Simulation summary

[rev-vdW-DF2] elementary step CH3OH* + * → CH3O* + H* on Mo(110) (remark: not checked against measurements): ΔE_r (each adsorbed species calculated separately) = -1.57 eV